{"compound": "LiAsSe₂", "space_group": "Cm", "method": "PBEsol", "reciprocal of the direction-averaged inverse hole effective mass [mₑ]": 0.253}
{"compound": "MgCdZn2Te4", "space_group": "P3m1", "system": "1 + 1 superlattice", "method": "PBE+U", "reciprocal of the direction-averaged inverse hole effective mass [mₑ]": 0.308}
{"compound": "Rb₂Li₂SeS", "space_group": "P4mm", "system": "superlattice period 1 + 1", "method": "r2SCAN", "reciprocal of the direction-averaged inverse hole effective mass [mₑ]": 1.070}
{"compound": "InGa₂AlP₄", "space_group": "Pm", "method": "r2SCAN", "reciprocal of the direction-averaged inverse hole effective mass [mₑ]": 0.263}
{"compound": "ordered GeSe₀.₅S₀.₅", "space_group": "Pmc2₁", "method": "rev-vdW-DF2", "reciprocal of the direction-averaged inverse hole effective mass [mₑ]": 0.444}
{"compound": "MgCdSi₂As₂P₂", "space_group": "C2", "system": "superlattice period 1 + 1", "method": "PBEsol", "reciprocal of the direction-averaged inverse hole effective mass [mₑ]": 0.269}
{"compound": "In2Al2SbAsP2", "space_group": "Pmm2", "system": "1 + 1 superlattice", "method": "PBEsol", "remark": "doubtful", "reciprocal of the direction-averaged inverse hole effective mass [mₑ]": 0.369}
{"compound": "KTlPb₂I₆", "space_group": "Amm2", "system": "superlattice period 1 + 1", "method": "LDA", "reciprocal of the direction-averaged inverse hole effective mass [mₑ]": 0.504, "Γ-point frequency of the computational cell's topmost phonon branch [1/cm]": 117.2}
{"compound": "Sn₂Ge₂SeSTe₂", "space_group": "Pm", "system": "superlattice period 1 + 1", "method": "PBEsol", "remark": "doubtful: the gap is so narrow that the bands may be inverted", "reciprocal of the direction-averaged inverse hole effective mass [mₑ]": 0.377}
{"compound": "ScTlS₂", "space_group": "R3̄m", "method": "PBEsol", "reciprocal of the direction-averaged inverse hole effective mass [mₑ]": 0.291}
{"compound": "Sr₂ZrTiO₆", "space_group": "P4/mmm", "system": "superlattice period 2 + 2", "method": "PBE", "remark": "doubtful", "reciprocal of the direction-averaged inverse hole effective mass [mₑ]": 1.365}
{"compound": "Zn₄S₂TeSe", "space_group": "P4̄m2", "system": "superlattice period 1 + 1", "method": "PBEsol", "remark": "doubtful", "reciprocal of the direction-averaged inverse hole effective mass [mₑ]": 0.269}
{"compound": "NaLiZn₃Te₄", "space_group": "P4̄3m", "system": "superlattice period 1 + 1", "method": "PBE", "reciprocal of the direction-averaged inverse hole effective mass [mₑ]": 0.240}
{"compound": "CdHgZn₂S₂Se₂", "space_group": "P3m1", "system": "superlattice period 1 + 1", "method": "r2SCAN", "reciprocal of the direction-averaged inverse hole effective mass [mₑ]": 0.305}
{"compound": "Pb₃CdSe₄", "space_group": "R3̄m", "method": "PBE", "reciprocal of the direction-averaged inverse hole effective mass [mₑ]": 0.222}
{"compound": "CsRbAu₂Te₂", "space_group": "Pmm2", "system": "superlattice period 1 + 1", "method": "r2SCAN", "reciprocal of the direction-averaged inverse hole effective mass [mₑ]": 0.369}
{"compound": "ScInGaAlO6", "space_group": "R3", "system": "2 + 2 superlattice", "method": "WC", "remark": "doubtful", "reciprocal of the direction-averaged inverse hole effective mass [mₑ]": 3.178}
{"compound": "LaScTa₂O₈", "space_group": "Cm", "method": "PBEsol", "remark": "doubtful", "reciprocal of the direction-averaged inverse hole effective mass [mₑ]": 4.304}
{"compound": "scandium orthoaluminate (ScAlO₃)", "space_group": "Pm3̄m", "method": "TPSS", "reciprocal of the direction-averaged inverse hole effective mass [mₑ]": 0.658}
{"compound": "HfGeSi₄C₆", "space_group": "P3m1", "system": "superlattice period 1 + 1", "method": "SCAN", "reciprocal of the direction-averaged inverse hole effective mass [mₑ]": 0.603}
{"compound": "SrO2", "space_group": "Cmcm", "method": "PBEsol", "reciprocal of the direction-averaged inverse hole effective mass [mₑ]": 1.512}
{"compound": "Sn₂Pb₂S₂SeTe", "space_group": "Pm", "system": "superlattice period 2 + 2", "method": "PBEsol", "remark": "doubtful: the gap is so narrow that the bands may be inverted", "reciprocal of the direction-averaged inverse hole effective mass [mₑ]": 0.207}
{"compound": "Mg₄S₂TeSe", "space_group": "R3m", "system": "superlattice period 2 + 2", "method": "PBEsol+D3", "reciprocal of the direction-averaged inverse hole effective mass [mₑ]": 0.466}
{"compound": "TiSnSe₄", "space_group": "I4̄", "system": "superlattice period 1 + 1", "method": "PW91", "reciprocal of the direction-averaged inverse hole effective mass [mₑ]": 0.686}
{"compound": "Zn₄TeSSe₂", "space_group": "P3m1", "system": "superlattice period 3 + 3", "method": "LDA", "reciprocal of the direction-averaged inverse hole effective mass [mₑ]": 0.260}
{"compound": "KTlTeCl₆", "space_group": "F4̄3m", "system": "superlattice period 1 + 1", "method": "PBE", "reciprocal of the direction-averaged inverse hole effective mass [mₑ]": 2.270}
{"compound": "titanium orthosilicate (TiSiO₄)", "space_group": "Cmmm", "method": "r2SCAN", "reciprocal of the direction-averaged inverse hole effective mass [mₑ]": 1.839}
{"compound": "SnPbS2", "space_group": "P21/m", "system": "4 + 4 superlattice", "method": "LDA", "reciprocal of the direction-averaged inverse hole effective mass [mₑ]": 0.304}
{"compound": "BiTeF", "space_group": "P6₃mc", "method": "PBEsol", "reciprocal of the direction-averaged inverse hole effective mass [mₑ]": 0.462}
{"compound": "ordered Hf₀.₅Zr₀.₅O₂", "space_group": "Pc", "method": "PBE", "remark": "doubtful", "reciprocal of the direction-averaged inverse hole effective mass [mₑ]": 2.430}
{"compound": "ScY2GaN4", "space_group": "R-3m", "method": "PBEsol", "reciprocal of the direction-averaged inverse hole effective mass [mₑ]": 0.548}
{"compound": "Th₂N₂BrCl", "space_group": "P4mm", "system": "superlattice period 1 + 1", "method": "LDA", "remark": "doubtful", "reciprocal of the direction-averaged inverse hole effective mass [mₑ]": 1.050}